Computed values

CmTc2O8 (P-3m1) by r2SCAN+rVV10 → net moment 8 μB per formula unit, magnetisation 0.56 T, spin polarisation at Fermi level 98 %
K2BaAcF8 (I-4m2) by DFT (r2SCAN) → states at the Fermi level per eV per atom of its element (Ba 5d) 0.019, states at the Fermi level per eV per atom of its element (Ac 6d) 0.007, states at the Fermi level per eV per atom of its element (Ac 5f) 0.11, states at the Fermi level per eV per atom of its element (F 2p) 1.85
ZrNi6Ga (P4/mmm) by DFT (r2SCAN) → volume 11.9 Å³/atom
ordered Mg0.5Zn0.5SiP2 (I-4) by DFT (r2SCAN) → elastic constant (C11) 132 GPa, elastic constant (C12) 59.3 GPa, elastic constant (C13) 67.3 GPa, elastic constant (C33) 120 GPa, elastic constant (C44) 63.1 GPa, elastic constant (C66) 57.3 GPa
CoAt2 (I-42d) by r2SCAN+rVV10 → nearest neighbours (Co–At) 2.67 Å
ScTaB3 (Cmcm) by DFT (r2SCAN) → interband ε2 (3 eV) 13, interband ε2 (5 eV) 9.3
Fe3Ni3Ga2 (Pmmm) by DFT (r2SCAN) (remark: metallic, and in good metals electrons carry most of the heat) → bulk over shear modulus 2.39, longitudinal sound speed 5.71 km/s, transverse sound speed 2.96 km/s, mean sound speed 3.31 km/s, Debye temperature 433 K, minimum lattice thermal conductivity 1.2 W/(m K)
KNaMoO2F4 (P4/nmm) by DFT (r2SCAN) → volume 16.4 Å³/atom
delafossite CuRhO2 by DFT (r2SCAN) → electron density of states mass 2.0 m_e, effective density of conduction states at 300 K 7.3e+19 per cm³, distance to the next conduction band 1.69 eV, hole mass 2.3 m_e, hole density of states mass 8.6 m_e, effective density of valence states at 300 K 6.3e+20 per cm³
Nb2CoB2 (Cmmm) by DFT (r2SCAN) → mean Bader charge (Nb) 1.24 e, mean Bader charge (Co) -0.52 e, mean Bader charge (B) -0.98 e
KBa2PaS5 (Immm) by r2SCAN+rVV10 → hole mass (along b) 0.53 m_e, hole mass (along a) 8.1 m_e, hole mass (along c) 13 m_e
SrMnAl3 (Pm-3m) by DFT (r2SCAN) → interband ε2 (3 eV) 15, interband ε2 (5 eV) 7.3